First-principles data

K2Pd3Te4 [#69], (001) slab, 13.5-Å-thick slab | HSE06 | computed lowest direct bandgap 1.148 eV
SrCu4Sn2 [#140], Eu dopant on a Sr site (EuSr), 1/4 substitution | HSE06 | electronic density of states near the Fermi level (within about 0.4 eV) 0.239 states/eV per atom | spin polarisation in the vicinity of the Fermi level -0.36 % | net μ_spin per cell 7.002 μB | maximum site-projected spin moment 6.986 μB
K2Pb2AsSb [P3m1] | rSCAN | directionally averaged hole effective mass (harmonic mean) 0.398 m_0
Ba3CaRu2O9 [#194], Bi dopant on a Ru site (BiRu), 1/4 substitution | Hartree-Fock (remark: not the ground state) | net μ_spin per cell 9 μB | maximum site-projected spin moment 2.259 μB
Sn3Ge4Si5 [#8], neutral missing Sn atom (VSn) (next to 2 Ge and 2 Si), supercell size: 24 atoms | r2SCAN+SOC | electronic density of states near the Fermi level (within about 0.4 eV) 0.175 states/eV per atom
Sr2Pd3AsP2 [#71], neutral missing Pd atom (VPd) (site 2 of 4), 32-atom supercell, elemental reference states | r2SCAN+SOC (remark: doubtful: it includes the strain energy of another functional's geometry) | E_f 1.16 eV
TaNbWAl9 [#42], Si dopant on an Al site (SiAl) (next to 8 Al, 2 Nb, 1 Ta and 1 W), 1/27 substitution | PBEsol | substitution energy E_sub 0.40 eV
SrSiO3 [#33], (010) slab, 22.5-Å-thick slab | optB86b-vdW (remark: doubtful: it includes the strain energy of another functional's geometry) | E_surf 0.69 J/m2